DFT results

When a (1 1 0) slab of BaScZn$_2$ (#123) (10.0 Å thin film) is calculated with PET-OMAD-S (machine-learned potential), the surface energy per unit area is 0.54 J/m2.

We ran r²SCAN+rVV10 on the (101) surface of CoAuSn4 (P4/mmm) (14.8 Å film) and found that its surface energy per unit area is 0.70 J/m2.

We ran DFT-PBEsol on a (1 0 0) slab of La$_2$AgSn$_2$ (#127) (15.2 Å thin film) and found that its surface energy per unit area is 1.00 J/m2.

We ran EAM (force field) on a (1 0 0) slab of TaNi$_5$ (#12) (15.2 Å thin film) and found that its surface energy per unit area is 2.02 J/m2.

When a (1 1 0) slab of Mo$_5$Pt$_4$ (#139) (11.8 Å thin film) is calculated with MEAM (force field), the surface energy per unit area is 2.36 J/m2.

When a (0 0 1) slab of Ba$_2$AgO$_4$ (#139) (12.9 Å thin film) is calculated with DFT-HSE06 (remark: doubtful: it includes the strain energy of another functional's geometry), the surface energy per unit area is 0.44 J/m2.

When a (1 1 0) slab of ordered Ta$_{0.5}$Nb$_{0.5}$W$_{0.5}$Mo$_{0.5}$ (#99) (4.5 Å thin film) is calculated with r²SCAN+SOC (remark: doubtful: it includes the strain energy of another functional's geometry), the surface energy per unit area is 2.95 J/m2.

We ran DFT-HSE06 on a (10$\bar{1}$0) slab of IrCo$_2$NiGa$_4$ (#166) (4.7 Å thin film) (remark: doubtful: it includes the strain energy of another functional's geometry) and found that its surface energy per unit area is 1.48 J/m2.

We ran DFT (LDA) on a (0 0 1) slab of Sn$_4$S$_5$ (#87) (8.3 Å thin film) (remark: doubtful: it includes the strain energy of another functional's geometry) and found that its surface energy per unit area is 0.37 J/m2.

When a (1 0 0) slab of RbBaBr$_3$ (#59) (12.2 Å thin film) is calculated with DFT (LDA) (remark: doubtful: it includes the strain energy of another functional's geometry), the surface energy per unit area is 0.29 J/m2.

When the (110) surface of Co5Pd (P4/mmm) (5.4 Å film) is calculated with DFT-r2SCAN (remark: doubtful: it includes the strain energy of another functional's geometry), the surface energy per unit area is 2.16 J/m2.

When a (0 0 1) slab of ordered Zr$_{0.5}$Ti$_{0.5}$O$_2$ (#4) (5.1 Å thin film) is calculated with DFT-PBEsol, the surface energy per unit area is 2.31 J/m2.